We ran vdW-DF-cx on rock-salt CaS (Fm-3m, No. 225) and found that its calculated minimum vertical gap between the valence and conduction bands is 3.10 eV. As measured, it has a smallest direct gap of 5.3 eV.

We ran evGW0 on orthorhombic Tl3AsS4 (Pnma, No. 62) (r2SCAN+rVV10 optimized structure) and found that its calculated minimum vertical gap between the valence and conduction bands is 2.77 eV. When it is measured, the band gap is 1.8 eV.

When orthorhombic Dy4GaSbS9 (Aea2, No. 41) (structure from r2SCAN relaxation) is calculated with G₀W₀@r2SCAN (remark: 4f levels left out), the calculated minimum vertical gap between the valence and conduction bands is 3.55 eV. Experimentally, it has a band gap of 2.58 eV (orthorhombic).

When ottemannite Sn2S3 (Pnma) is calculated with HSE06, the calculated minimum vertical gap between the valence and conduction bands is 1.71 eV.

We ran CAM-B3LYP on monoclinic Ba2CuTeO6 (C2/m, No. 12) (structure from r2SCAN relaxation) and found that its calculated minimum vertical gap between the valence and conduction bands is 6.72 eV.

When β-Bi2Mo2O9 is calculated with B3LYP, the calculated minimum vertical gap between the valence and conduction bands is 4.53 eV. In the lab, it shows an optical gap of 2.7 eV (direct transition assumed, diffuse reflectance Tauc plot).

When orthorhombic LaRhO3 (structure from r2SCAN relaxation) is calculated with LC-ωPBE, the calculated minimum vertical gap between the valence and conduction bands is 7.71 eV. When it is measured, the band gap is 1.35 eV.

We ran revPBE+D3 on bütschliite K2Ca(CO3)2 and found that its calculated minimum vertical gap between the valence and conduction bands is 4.60 eV.

We ran HSE06+D3 on Na2WO4 (Fd-3m) and found that its calculated minimum vertical gap between the valence and conduction bands is 6.88 eV.

We ran PBE0 on xenotime-type LuPO4 and found that its calculated minimum vertical gap between the valence and conduction bands is 8.74 eV. Measurements on LuPO4 (I41/amd) find a band gap of 8.27 eV (approximate value).

We ran r2SCANh on stibnite Sb2S3 (Pnma) (on the r2SCAN+rVV10 structure) and found that its calculated minimum vertical gap between the valence and conduction bands is 2.04 eV. Experiment gives it a smallest direct gap of 1.72 eV (single crystal, optical absorption).

When defect chalcopyrite HgIn2Te4 (r2SCAN+rVV10 optimized structure) is calculated with G₀W₀@r2SCAN, plus r2SCAN's shift by spin-orbit coupling, the calculated minimum vertical gap between the valence and conduction bands is 1.18 eV. As measured, it has a band gap of 0.86 eV (defect chalcopyrite (uncertain), 298 K).

When Tl2O3 (Ia-3) is calculated with HSE06, the calculated minimum vertical gap between the valence and conduction bands is 0.28 eV. In experiments on it, the band gap is 1.6 eV (avicennite).

When monoclinic K2CuGa3Se6 (C2/c, No. 15) is calculated with HSE06+D3, the calculated minimum vertical gap between the valence and conduction bands is 2.53 eV.

We ran HSE06 on cubic KF (Fm-3m, No. 225) (structure from r2SCAN relaxation) and found that its calculated minimum vertical gap between the valence and conduction bands is 8.26 eV. Experiment gives it a band gap of 11.0 eV (rock-salt, approximate).

When cubic HgF2 (Fm-3m, No. 225) is calculated with HSEsol, the calculated minimum vertical gap between the valence and conduction bands is 2.76 eV.